Computed values

* CuSbSe(201) surface (Pnma, #62), top layer Cu, then Sb: r²SCAN work function 4.5 eV
* MgCu2-type SrAl2(110) surface (Fd-3m, #227), top layer SrAl, then Al: r²SCAN work function 2.8 eV
* AlIrO4 (Cmmm), (110) surface, ending in O over Al: r²SCAN work function 8.2 eV
* LaIr3Ge2(10-10) surface (P6/mmm, #191), top layer Ge, then 2 Ir: r²SCAN work function 4.9 eV
* PrNi2In(101) surface (Pmma, #51), top layer Pr, then Ni: r²SCAN work function 2.8 eV
* W2N (ditungsten nitride) (P63/mmc, #194), (10-11) facet, top layer N, then W: r²SCAN work function 4.7 eV
* Sc9Te2(010) surface (Cmc21, #36), top layer Sc, then 3 Sc: r²SCAN work function 3.3 eV
* Mn5Si(010) surface (Cmmm, #65), top layer 2 Mn, then 2 Mn and Mn: r²SCAN work function 4.2 eV
* RuSn2 (I4/mcm), (110) surface, ending in Sn over 2 Ru: r²SCAN work function 4.4 eV
* Fe5Al2Si (I4/mmm), (101) surface, ending in half a plane of Fe over Fe and Al: r²SCAN work function 4.2 eV
* WFe4Pt (F-43m), (111) surface, ending in 3 Fe over W: r²SCAN work function 4.5 eV
* Fe3Co4Ge2(0001) surface (P-3m1, #164), top layer Co, then Fe and Fe: r²SCAN work function 4.5 eV